Relaxed structures from a DFT study of a free-standing 0.44 nm diameter [110] nanowire of Os2Al3 (I4/mmm); 5 atoms per repeat

They can include metastable forms, forms that only their symmetry keeps from distorting, and reference structures, such as a clean host or a free molecule. Many lattices were held, and may come from another functional.

A wire (3 Al and 2 Os atoms), relaxed in PBEsol:
5
Lattice="4.3928 0 0 0 14.9 0 0 -7.45 12.9038" pbc="T F F"
Al 0 3.076 4.596
Os 2.196 3.325 6.344
Os 0 4.32 6.611
Al 2.196 5.684 7.009
Al 0 2.22 7.7

A wire (3 Al and 2 Os atoms), relaxed in r2SCAN:
5
Lattice="4.3928 0 0 0 14.9 0 0 -7.45 12.9038" pbc="T F F"
Al 0 3.103 4.578
Os 2.196 3.32 6.339
Os 0 4.304 6.612
Al 2.196 5.673 6.999
Al 0 2.225 7.732

A wire (3 Al and 2 Os atoms, net moment 1 μB), relaxed in r2SCAN:
5
Lattice="4.3928 0 0 0 14.9 0 0 -7.45 12.9038" pbc="T F F"
Al 0 3.13 4.562
Os 2.196 3.31 6.338
Os 0 4.296 6.609
Al 2.196 5.65 6.992
Al 0 2.239 7.758
